Calculated properties

Within r²SCAN+rVV10, P-3m1 SrMg2N2(0001) on P42/nmc ZrO2(101) is found to have a separation work of 1.96 J/m², a d_min (film–substrate) of 1.87 Å and an interfacial dipole of -2.83 eV.
Within r²SCAN+rVV10, YSi2 (10-10) (P6/mmm)/MoO2 (010) (P2_1/c) is found to have a separation work of 1.97 J/m², a d_min (film–substrate) of 1.66 Å and a ΔΦ (YSi2 relative to MoO2) of -1.52 eV.
Within r²SCAN+rVV10, Ag2BaSnS4 (001) (I222)/HoAuSn (110) (F-43m) is found to have a separation work of 1.61 J/m², a d_min (film–substrate) of 2.61 Å and an interfacial dipole of 0.49 eV.
Re (0001) deposited on YF3 (001) (β-YF3 structure) was studied in r²SCAN+rVV10 (remark: this method failed a lab check: a work of adhesion's change between two substrates), where its ideal work of separation (W_sep) equals 0.75 J/m², its interfacial work of adhesion (bounded above by 2γ of the metal) equals 0.75 J/m² and its wetting angle θ equals 140 deg.
I41/a CaMoO4(001) on P43212 ZnP2(001) was studied in r²SCAN+rVV10, where its separation work equals 0.62 J/m², its d_min (film–substrate) equals 2.11 Å and its interfacial dipole equals -0.53 eV.
P213 PdGa(110) on Ia-3 In2O3(110) was studied in r²SCAN+rVV10 (remark: this method failed a lab check: work of separation), where its separation work equals 2.02 J/m².
Within r²SCAN+rVV10, Mo (110) deposited on SrVO3 (110) (cubic perovskite structure) is found to have an ideal work of separation (W_sep) of 2.27 J/m², an interfacial work of adhesion (bounded above by 2γ of the metal) of 2.27 J/m², a wetting angle θ of 109 deg and a vertical distance across the interface of 1.37 Å.
R-3c Al2O3(0001) on P-3m1 CaMg2N2(0001) was studied in r²SCAN+rVV10, where its separation work equals 2.19 J/m², its d_min (film–substrate) equals 1.84 Å and its interfacial dipole equals -1.29 eV.
TaC (100) (Fm-3m)/TmIn3 (100) (Pm-3m) was studied in r²SCAN+rVV10, where its separation work equals 2.34 J/m², its d_min (film–substrate) equals 2.43 Å and its ΔΦ (TaC relative to TmIn3) equals 0.06 eV.
P-3m1 HfSe2(0001) on F-43m DyNiSb(100) was studied in r²SCAN+rVV10, where its separation work equals 1.06 J/m², its d_min (film–substrate) equals 2.34 Å and its interfacial dipole equals 1.40 eV.
Within r²SCAN+rVV10, Gd3GaO6 (110) (Cmc2_1)/GdAlO3 (001) (Pnma) is found to have a separation work of 2.52 J/m², a d_min (film–substrate) of 1.96 Å and an interfacial dipole of -1.56 eV.
TiSi (210) (Pnma)/BeSiN2 (010) (Pna2_1) was studied in r²SCAN+rVV10 (remark: this method failed a lab check: work of separation), where its separation work equals 1.98 J/m².
IrO2 (100) (P4_2/mnm)/Sr3V2O8 (01-12) (R-3m) was studied in r²SCAN+rVV10 (remark: this method failed a lab check: work of separation), where its separation work equals 1.78 J/m².
Within r²SCAN+rVV10, NdS2 (100) (P2_1/c)/BAs (110) (F-43m) is found to have a separation work of 0.56 J/m², a d_min (film–substrate) of 1.96 Å and an interfacial dipole of -0.35 eV.
P4/mmm CoPt(101) on Im-3m Mo(110) was studied in r²SCAN+rVV10, where its separation work equals 4.82 J/m², its d_min (film–substrate) equals 2.42 Å and its ΔΦ (CoPt relative to Mo) equals 0.55 eV.
Within r²SCAN+rVV10, NiGe (101) (Pnma)/Na2O (111) (Fm-3m) (remark: this method failed a lab check: work of separation) is found to have a separation work of 0.87 J/m².
Ir (111) deposited on C (111) (diamond structure) was studied in r²SCAN+rVV10 (remark: this method failed its lab check), where its ideal work of separation (W_sep) equals 2.47 J/m², its interfacial work of adhesion (bounded above by 2γ of the metal) equals 2.47 J/m² and its wetting angle θ equals 99 deg.
Within r²SCAN+rVV10, I-42d CuAlS2(101) on I-42d CuGaS2(101), fit 3 is found to have a separation work of 0.62 J/m², a closest approach of atoms across the junction of 2.17 Å and an interfacial dipole of 0.03 eV.
P63mc InN(10-10) on P-3m1 CaCd2Sb2(10-11) was studied in r²SCAN+rVV10, where its separation work equals 1.11 J/m², its d_min (film–substrate) equals 2.15 Å and its interfacial dipole equals 0.68 eV.
Within r²SCAN+rVV10, F-43m GaP(110) on Pmc21 AlInN2(100) [wurtzite (11-20)] is found to have a separation work of 1.28 J/m², a d_min (film–substrate) of 1.73 Å and an interfacial dipole of 0.65 eV.
Within r²SCAN+rVV10, InSe (0001) (P6_3/mmc)/GdTaO4 (010) (P2/c) is found to have a separation work of 0.33 J/m², a d_min (film–substrate) of 2.99 Å and an interfacial dipole of -0.20 eV.
LuPd (111) (Pm-3m)/YB4 (100) (P4/mbm) was studied in r²SCAN+rVV10, where its separation work equals 3.06 J/m², its d_min (film–substrate) equals 2.18 Å and its ΔΦ (LuPd relative to YB4) equals -1.04 eV.
Within r²SCAN+rVV10, SrN2O6 (111) (Pa-3)/InSe (0001) (P-6m2) is found to have a separation work of 0.17 J/m², a d_min (film–substrate) of 3.21 Å and an interfacial dipole of -0.01 eV.
Within r²SCAN+rVV10, Tl(0001) on Y2Si2O7(110) (thortveitite structure) (remark: this method failed a lab check: a work of adhesion's change between two substrates) is found to have an ideal work of separation (W_sep) of 0.49 J/m², an interfacial work of adhesion (bounded above by 2γ of the metal) of 0.49 J/m² and a wetting angle θ of 88 deg.
Within r²SCAN+rVV10, YGe (001) (Cmcm)/TaN (10-11) (P-62m) is found to have a separation work of 2.09 J/m², a d_min (film–substrate) of 2.18 Å and a ΔΦ (YGe relative to TaN) of -0.90 eV.
Fd-3m LiGa(111) on P63/mmc WSe2(0001) was studied in r²SCAN+rVV10 (remark: this method failed a lab check: work of separation), where its separation work equals 0.46 J/m².
Within r²SCAN+rVV10, Sr3Sn2O7 (100) (Cmcm)/ZnAl2Se4 (100) (I-4) is found to have a separation work of 0.27 J/m², a d_min (film–substrate) of 3.11 Å and an interfacial dipole of -0.39 eV.
Imma Zn2SnO4(101) [spinel (111)] on P-3m1 CaMg2N2(0001) was studied in r²SCAN+rVV10, where its separation work equals 1.98 J/m², its d_min (film–substrate) equals 1.85 Å and its interfacial dipole equals -0.15 eV.
Within r²SCAN+rVV10, Ta2O5 (100) (C2/c)/HfO2 (110) (Fm-3m) is found to have a separation work of 2.00 J/m², a d_min (film–substrate) of 1.99 Å and an interfacial dipole of 2.04 eV.
Within r²SCAN+rVV10, CoO (100) (Fm-3m)/Rh2S3 (100) (Pbcn) is found to have a separation work of 0.99 J/m², a d_min (film–substrate) of 2.37 Å and an interfacial dipole of -1.10 eV.
Within r²SCAN+rVV10, K2PdCl4 (001) (P4/mmm)/K2PtCl6 (100) (Fm-3m) is found to have a separation work of 0.63 J/m², a d_min (film–substrate) of 3.24 Å and an interfacial dipole of -0.78 eV.
Pm-3m PrHg(110) on R-3c Ba3W2O9(11-23) was studied in r²SCAN+rVV10 (remark: this method failed a lab check: work of separation), where its separation work equals 1.30 J/m².